Fe substituting for Al (next to 8 Ni and 4 Pt) in Pt3Ni3Al2 (space group Pmmm) (under +2.4% of biaxial strain in the (001) plane, 12.5% Fe) was studied in DFT (PBE), where its cell parameter a equals 3.729 Å, its lattice constant b equals 3.930 Å, its c equals 7.374 Å, its ⟨dNN⟩ (dopant site, 12-fold coordination) equals 2.620 Å and its relative change in mean atomic volume equals -0.042 %.

HfSnO4 (space group I41/amd) was studied in DFT (PBE), where its cell parameter a equals 6.828 Å, its c equals 6.870 Å, its density equals 7.490 g/cc, its nearest-neighbor distance averaged over all atoms equals 1.984 Å and its min. internuclear distance equals 1.956 Å.

Within DFT (PBEsol), LaTaN2O (space group Fmmm, orthorhombic) is found to have a cell parameter a of 7.837 Å, a lattice constant b of 7.968 Å, a c of 8.237 Å, a density of 9.397 g/cc, a nearest-neighbor distance averaged over all atoms of 2.133 Å and a min. internuclear distance of 2.024 Å.

Si substituting for Al in Sc3AlN4 (space group I4/mmm) (1 in 4) was studied in r2SCAN meta-GGA, where its cell parameter a equals 4.485 Å, its c equals 8.646 Å, its ⟨dNN⟩ (dopant site, 6-fold coordination) equals 2.150 Å and its relative change in mean atomic volume equals 0.910 %.

B substituting for C (site 1 of 2) in Ti5Al2C3 (space group R-3m) (11.1% B) was studied in DFT (PBE), where its cell parameter a equals 3.083 Å, its c equals 48.81 Å, its ⟨dNN⟩ (dopant site, 6-fold coordination) equals 2.185 Å and its relative change in mean atomic volume equals 1.004 %.

Within DFT (PBEsol), substitutional N on the Se site (N(Se)) (site 3 of 4) in MgZnSe2 (space group Cm, monoclinic) (with 6.25% nitrogen) is found to have a cell parameter a of 14.97 Å, a lattice constant b of 3.999 Å, a c of 7.038 Å, a ⟨dNN⟩ (dopant site, 4-fold coordination) of 1.998 Å and a relative change in mean atomic volume of -4.137 %.

Within DFT (PBEsol), Sn substituting for As (site 2 of 4) in GaAl5As6 (space group Pmm2) (1 in 12) is found to have a cell parameter a of 4.014 Å, a lattice constant b of 12.10 Å, a c of 5.799 Å, a ⟨dNN⟩ (dopant site, 4-fold coordination) of 2.607 Å and a relative change in mean atomic volume of 2.167 %.

Within DFT (PBE), bcc iron (space group Im-3m, cubic) is found to have a cell parameter a of 2.843 Å, a density of 8.075 g/cc, a nearest-neighbor distance averaged over all atoms of 2.462 Å and a min. internuclear distance of 2.462 Å. As measured, it has a = 2.87 Å (approximate) and a density of 7.8 g/cm³ (99.98% pure).

zinc tin nitride (space group R3m, rhombohedral) was studied in DFT (PBE), where its cell parameter a equals 3.423 Å, its c equals 16.62 Å, its density equals 6.267 g/cc, its nearest-neighbor distance averaged over all atoms equals 2.064 Å and its min. internuclear distance equals 2.036 Å.

S substituting for Se (5-fold site) in wilkmanite (Ni3Se4) (space group C2/m) (12.5% S) was studied in r2SCAN meta-GGA, where its cell parameter a equals 11.97 Å, its lattice constant b equals 3.586 Å, its c equals 6.113 Å, its ⟨dNN⟩ (dopant site, 5-fold coordination) equals 2.382 Å and its relative change in mean atomic volume equals -1.935 %.

LiSbTi2S6 (space group R3, rhombohedral) was studied in DFT (PBE), where its cell parameter a equals 6.281 Å and its c equals 17.83 Å.

Within DFT (PBEsol), gallium arsenide (space group I-4m2, tetragonal) ((001) biaxial strain, ε∥ = -3%) is found to have a cell parameter a of 3.883 Å and a c of 5.873 Å.